Computed values

compound	symmetry	theory	E_f [eV per atom]
U2Pd2In	P4/mbm	r2SCAN	-0.45
MnThO3	Pnma	r2SCAN+U	-3.22
Nb2WPd	Cmmm	r2SCAN	-0.17
SrLa2Fe2O7	P42/mnm	r2SCAN+U	-2.89
PbCo2H3O2(PO4)2	P-1	r2SCAN+U	-1.79
Li4PdO3	Pmmm	r2SCAN	-1.61
Li3Mn2In3O8	R3m	r2SCAN+U	-1.98
CaMg9O10	Pmmm	r2SCAN	-2.95
Li2CrN2	P-3m1	r2SCAN	-0.64
Ti2Ni3Ga	P-3m1	r2SCAN	-0.50
BaCr2As2	I4/mmm	r2SCAN+rVV10	-0.75
KBa	P-6m2	PBE	0.09
antiperovskite Mn3PtN	Pm-3m	PBE	-0.38
Mn2GeRuO6	R-3	r2SCAN+U	-1.76
MnS2O7	C2	r2SCAN+U	-1.64
TaCoB2	Pnma	PBE	-0.66